{"compound": "ringwoodite (dimagnesium silicate)", "system": "lead at the magnesium position (Pb(Mg)), substitution level 1/8", "method": "HSE06", "substitution energy [eV]": 7.24}
{"compound": "Al₃Ga₃In₂N₈", "space_group": "R3m", "system": "cadmium at the aluminum position (Cd(Al)) (site 1 of 3), with 16.7% cadmium", "method": "r²SCAN", "remark": "doubtful: the moment doesn't fit the electron count, so bands are partly filled on this k-mesh", "net spin moment of the cell [μB]": 0.531, "largest spin moment on one atom [μB]": 0.387}
{"compound": "Sn₃Ge₂Si₇", "space_group": "P3m1", "method": "r²SCAN", "lattice constant a [Å]": 4.075, "lattice constant c [Å]": 20.02}
{"compound": "Cr12CoRu3", "space_group": "Fm-3", "method": "SevenNet-0 (machine-learned potential)", "volume [Å³/atom]": 12.2}
{"compound": "AsP", "system": "antimony at the arsenic position (Sb(As)) in a sheet, substitution level 1/16", "method": "r²SCAN", "lattice constant a [Å]": 3.450, "lattice constant b [Å]": 5.955, "height between the outermost atoms [Å]": 1.667, "mean distance from the doped site to its 3 nearest neighbours [Å]": 2.584, "change in area per atom [%]": 0.926}
{"compound": "Pt8Al2Si", "space_group": "P-1", "system": "Ag substituting for Pt (10-fold site), 1 in 24", "method": "r²SCAN", "density of states within about 0.4 eV of the Fermi level [states/eV per atom]": 0.388}
{"compound": "FeCrNa₆Si₂C₂O₁₄", "space_group": "Pm", "method": "r²SCAN", "remark": "not the ground state", "volume [Å³/atom]": 11.5}
{"compound": "Mg2VRh5B2", "space_group": "P4/mbm", "system": "neutral Mg vacancy, 40-atom cell", "method": "r²SCAN", "density of states within about 0.4 eV of the Fermi level [states/eV per atom]": 0.360, "spin polarisation near the Fermi level [%]": 16.47, "net spin moment of the cell [μB]": 0.985, "largest spin moment on one atom [μB]": 0.316}